When a surface Si atom (bonded to 4 O, and to N of the adsorbate; 1.0 Å below the adsorbate-free surface's top heavy atom) beside intact adsorbed HfCp(NMe2)3 on SiO2 (amorphous, dried, strained and exposed Si, free OH: 1.4/nm²) (surface coverage 0.69 nm⁻²) is calculated with PBEsol ΔSCF on r²SCAN+rVV10 geometries (remark: its lab check passed, but had no case like this; one small patch, and a learned potential made the glass; the surface is metastable, as it has a lower form; partly dissociated, with a bond stretched by over 18%), the binding energy Eb of the silicon 2p3/2 level with respect to the vacuum level of the surface without adsorbates (calibrated to one measured line) is 108.19 eV and the Si 2p3/2 core-level shift with respect to the substrate line is -0.38 eV. When hydrogen atoms inserted at random interstitial positions in Rh (Fm-3m) (5.8 defects per 100 lattice sites, static lattice, directionally averaged) is calculated with r²SCAN + Kubo-Greenwood on PBEsol geometries (remark: not checked against measurements; the extrapolation to zero broadening is over 20% unsure; may be somewhat high, as the method gives the perfect crystal a resistivity too), the ρ_res is 1.3 micro-ohm cm and the residual electrical resistivity normalized by defect concentration is 0.23 μΩ cm per % of sites. We ran DFT (r2SCAN) on interstitially incorporated Ti in amorphous Ta50N32O18 (starting positions at the largest voids, after relaxation, mean over sites) (remark: not checked against measurements; a learned potential made the glass; the glass settled further at some sites) and found that its solution energy with respect to elemental bulk Ti is -1.46 eV. We ran DFT (r2SCAN) on a B_Si center in 4H-SiC (Si(h) site, total magnetization 1 μ_B (q = 0) and 0 μ_B (q = -1)) (remark: such energies were too low in their lab check) and found that its classical (Franck-Condon) emission energy for radiative electron capture at charge 0 is 1.60 eV and its vertical absorption energy for exciting a valence band electron to the defect at charge 0 is 1.01 eV. We ran B2GP-PLYP-D3(BJ)//ωB97X-D3(BJ) on the gas-phase dissociative electron attachment e⁻ + IMe → C5H7N2⁻ (SMILES [CH2]n1[c-][n+](C)cc1) + H (parent molecule: 1,3-dimethylimidazol-2-ylidene) (remark: not checked against measurements) and found that its thermochemical threshold at 0 K is 3.71 eV. When the aqueous cleavage of the Si-O bond of Si(CH3)3-OH (a cluster model of a low-k organosilicate) by HF2⁻ (3 further explicit waters, etchant at 1 mol/L, direct path with no adduct) is calculated with PBE0-D3(BJ)/SMD//B3LYP-D4 (remark: this method missed its lab check), the ΔG‡ at 25 °C (maximum rise in G from the reactants or any prior minimum) is 85.6 kJ/mol and the log10(k_Eyring/s⁻¹) per bond at 25 °C with 1 mol/L etchant is -2.2. When a short-circuited capacitor of tetragonal P4mm BaTiO3(001) with Ni-terminated NiAl(001) electrodes (17-cation-layer film, TiO2 termination, CsCl-structured NiAl strained to the film lattice, abrupt monodomain model) is calculated with LDA on r²SCAN+rVV10 geometries (remark: not checked against measurements; carriers spilled into the film in r2SCAN+rVV10, so barriers and fields reflect a pinned band edge, not the interface), the electric field in the film perpendicular to the interfaces (positive in the polarisation direction) is -0.9 MV/cm. We ran DLPNO-CCSD(T)/CBS//B3LYP-D4 plus ωB97M-V/SMD solvation on the reaction of CH3C(O)OOH with SiH2(CH3)(SiH2OH) in water to give CH3COOH and SiH2(CH3)(OSiH2OH) (non-ionized species at 1 mol·L⁻¹ in pure water, solvent not modeled explicitly) (remark: checked against only a few measurements) and found that its ΔG_rxn at 25 °C is -559.8 kJ/mol. When the pre-reaction complex of the gas-phase insertion PtCl2(CO)2 + SiCl2 → Pt(SiCl3)Cl(CO)2 (spin multiplicity 1) is calculated with PBE0-D3(BJ)//ωB97X-D3(BJ) (remark: not checked against measurements), the enthalpy minus the summed enthalpies of the isolated reactants, all at 298 K is -38.7 kJ/mol. When the bcc Mo(001)/O (28.5 atoms/nm²)/bcc Mo(001) interface (from bottom to top, no twist between close-packed directions) is calculated with DFT (r2SCAN) (remark: an idealized interface; a lower structure may exist), the σ_Bader(O) is -32.8 e/nm². We ran r²SCAN+rVV10 on B-doped wurtzite Al0.75Sc0.25N with B on 8.33% of cation sites ((0001) epitaxial film, 0% biaxial strain, alloy modeled by one Al32Sc12B4N48 SQS) (remark: not checked against measurements) and found that its open-circuit longitudinal sound velocity along the c axis is 9.36 km s⁻¹. We ran r²SCAN+rVV10 on the reaction NH3(g) → NH2* + H* (dissociative adsorption) at the two atoms of one dimer (bare Ge and bare Ge) on 2×1-reconstructed clean Si(001) (surface supercell of 2.36 nm²) (remark: this method missed its lab check on barriers; the adsorbed state is at another site) and found that its surface reaction barrier from the adsorbed reactant, E_act is 1.69 eV. We ran r²SCAN+rVV10 on TiBr4 adsorbed on Si(100)-(2×1), with one H on each dimer atom (1.18 nm² cell) and found that its d_min(Ti_molecule–H_surface) is 2.98 Å. When an O atom (bonded to 4 In at 2.13 to 2.32 Å) in amorphous indium-gallium oxide (3:1 In:Ga) (defect-free quenched configuration #1) is calculated with LAK on r²SCAN geometries (remark: such values missed their lab check; a learned potential made the glass), the ¹⁷O NMR quadrupolar coupling parameter C_Q is -1.91 MHz. We ran rev-vdW-DF2 on the reaction Mo(NH2)* → Mo(NH)* + H* on Mo/N-terminated β-Mo2N(001) and found that its transition-state N–H bond length for the bond being broken is 1.46 Å, its imaginary frequency of the transition state (magnitude, rigid slab) is 1320 1/cm, its q_ads(TS), net Bader charge is -0.37 e and its ZPE correction to the forward barrier is -0.21 eV. We ran harmonic transition-state theory on RPBE//rev-vdW-DF2 on the elementary step CH3C(O)2CHC(CH3)O* + O* → CH3C(O)2CHC(CH2)O* + OH* on Ru(10-11) (remark: the barrier may be too low, as DFT didn't follow the whole path) and found that its base-10 logarithm of the per-site forward rate constant in s⁻¹ at 200 °C and unit coverages is -0.4, its base-10 logarithm of the per-site forward rate constant in s⁻¹ at 300 °C and unit coverages is 1.9, its base-10 logarithm of the per-site forward rate constant in s⁻¹ at 400 °C and unit coverages is 3.5 and its log10(k_rev/s⁻¹) at 300 °C, per site at unit coverages is 3.0. We ran hybrid DFT (HSE06) on a stack of monoclinic HfO2(010) between Mo(110) electrodes (interface index 2) (remark: one small model of the interface; this method failed its lab check) and found that its metal/oxide electron barrier height is 1.50 eV. We ran r²SCAN on r²SCAN+rVV10 geometries on the reaction Si-N + HF → Si-F + H-N of one molecule with one Si-N bond in vitreous Hf2Si2O5N2 (typical-bond average, N = 2) (remark: the same calculation in r2SCAN+rVV10 missed its lab check on reaction energies; a learned potential made the glass; the search is unsure in glasses with a metal; many such bonds gave no path; at some sites the attacked bond doesn't fully break) and found that its ΔrE relative to the infinitely separated molecule and glass, negative if exoergic is -0.30 eV. We ran DFT (r2SCAN) on the 1/6⟨20-23⟩ partial dislocation in AlN (P63mc) (b = 1/6⟨2-203⟩, ξ = ⟨11-20⟩, SF plane (0001), best core geometry from the search, dipole configuration under periodic boundary conditions, core spacing 16 Å) (remark: not checked against measurements) and found that its most acute bond angle at the nitrogen core is 80 degrees, its θ_max at the N core is 177 degrees, its (ΔV/V_bulk)_min of the atomic Voronoi cells at the N core is -12.9 % and its max. ΔV/V_bulk of the atomic Voronoi cells at the N core is 17.5 %. When gaseous W(PH3)⁺ (sextet, cation of: (phosphine)tungsten) is calculated with ωB97X-D3(BJ), the d(W–P) is 2.435 Å. When the gas-phase dissociative ionization e⁻ + Ir(EtCp)(CO) → Ir(EtCp)⁺ + CO + 2 e⁻ is calculated with PBE0-D3(BJ)//ωB97X-D3(BJ) (remark: not checked against measurements; a ground state's spin is unsure), the thermochemical threshold at 0 K is 9.37 eV. We ran HSE06 on r²SCAN+rVV10 geometries on an isolated slab with 8 metal-atom layers built from bulk P42/nmc ZrO2 in the (112) orientation (indices for (a, b, c) = (3.6, 3.6, 5.2) Å, substitutional NH on O sites, 3 per 37 Å² on each side) (remark: not checked against measurements; sensitive to the arrangement of H; the k-mesh can miss a band edge) and found that its average ionization potential of the two surfaces is 5.20 eV, its mean electron affinity of the two faces is 0.88 eV and its calculated Eg (counting any surface states) is 4.32 eV. When a Ga atom (with a share of the trapped electrons; neighbours O at 1.89, 1.90 and 1.99 Å; nearest metal Zn at 2.58 Å; 1.32 Å from the defect) at an O vacancy (charge 0; the missing O was bonded to 2 Ga and 1 Zn; nearest metals Ga at 1.3 Å, Zn at 1.9 Å, Ga at 2.5 Å, Ga at 3.1 Å and Zn at 3.4 Å) in amorphous InGaZnO4 is calculated with DFT (r2SCAN) (remark: such values missed their lab check; a learned potential made the glass), the ⁷¹Ga quadrupole coupling C_Q (eQV_zz/h) is -14.7 MHz and the ηQ is 0.41. We ran CCSD(T)//ωB97X-D3(BJ) on the gas-phase dissociative ionization e⁻ + HfCl3(NMe2) → HfCl2(NMe2) + Cl⁺ + 2 e⁻ (remark: not checked against measurements) and found that its thermochemical threshold at 0 K is 18.17 eV.